DFT results

A neutral vacancy on the oxygen sublattice (next to 1 W) in ordered Mo0.5W0.5O3 (P4mm) (32-atom cell, from the pure elements) was studied in DFT (PBE) (remark: doubtful: it includes the strain energy of another functional's geometry), where its defect formation energy equals 2.99 eV.
Neutral boron on the phosphorus site in zincblende BP (54-atom cell, B-rich) was studied in PET-OMat-S (machine-learned potential), where its defect formation energy equals 2.03 eV.
Within DFT (PBE), a neutral vacancy on the aluminum sublattice (site 2 of 3) in Al3In3As5Sb (Cm) (36-atom cell, from the pure elements) (remark: doubtful) is found to have a defect formation energy of 2.80 eV.
Neutral tungsten on the niobium site in WNbTe4 (P-6m2) (24-atom cell, from the pure elements) was studied in DFT-LDA (remark: doubtful: it includes the strain energy of another functional's geometry), where its defect formation energy equals 1.25 eV.
A neutral vacancy on the oxygen sublattice in alpha-TeO2 (P41212) (24-atom cell, Te-rich) was studied in DFT (PBEsol), where its defect formation energy equals 1.05 eV.
A neutral vacancy on the tantalum sublattice in TiNbTaN3 (P3) (36-atom cell, from the pure elements) was studied in PET-OMAD-S (machine-learned potential), where its defect formation energy equals 5.38 eV.
Within PET-OMat-S (machine-learned potential), a neutral tantalum interstitial in MoTaSe4 (P-6m2) (24-atom cell, from the pure elements) (remark: doubtful: it includes the strain energy of another functional's geometry) is found to have a defect formation energy of 2.12 eV.
Neutral platinum on the rhodium site in PtRh (P4/mmm) (32-atom cell, Rh-rich) was studied in PET-OMat-S (machine-learned potential), where its defect formation energy equals 0.07 eV.